Computed values

harmonic transition-state theory on optB88-vdW//rev-vdW-DF2 predicts that RuCl2(CO)3* → RuCl(CO)3* + Cl* on Ru(0001) precovered with 3.9 Cl/nm² (surface cell area 1.02 nm²) (remark: the same calculation in rev-vdW-DF2 missed its lab check on clean surfaces' barriers; any barrier to entering the layer is left out; may be too fast, as any rise to the separated fragments isn't counted) has a log10 of the unblocked reaction probability per gas-surface encounter at 300 °C (no blocking by the layer) of 0.0.
harmonic transition-state theory on rev-vdW-DF2 gives the bond-breaking step CH3CH2I* → C2H5* + iodine adatom on molybdenum (110) with a preadsorbed PF3 density of 3.6 nm⁻² (surface cell area 1.12 nm²) (remark: this method missed its lab check on clean surfaces' barriers; any barrier to entering the layer is left out; further bonds break past the saddle) a log10 of the unblocked reaction probability per gas-surface encounter at 300 °C (no blocking by the layer) of 0.0.